First-principles data

beta-titanium tribromide was studied in r2SCAN+U+rVV10 shifted to the HSE06 gap, where its refractive index at long wavelengths equals 2.08, its electronic permittivity equals 4.34, its refractive index at 589 nm equals 2.19, its birefringence at long wavelengths equals 0.171, its birefringence at 589 nm equals 0.211 and its onset of direct absorption at 1 per μm equals 2.50 eV.

tunisite (NaCa2Al4(CO3)4(OH)8Cl) was studied in r2SCAN+rVV10, where its bulk over shear modulus equals 2.14, its longitudinal sound speed equals 7.06 km/s, its transverse sound speed equals 3.79 km/s, its mean sound speed equals 4.23 km/s, its Debye temperature equals 582 K and its minimum lattice thermal conductivity equals 1.7 W/(m K).

triclinic C12H19N3O2 (#2) was studied in r2SCAN+rVV10, where its distance to the next valence band equals 0.16 eV.

monoclinic AgO2F2 (#12) was studied in r2SCAN+rVV10, where its mean Bader charge (Ag) equals 1.26 e, its mean Bader charge (O) equals 0.00 e and its mean Bader charge (F) equals -0.63 e.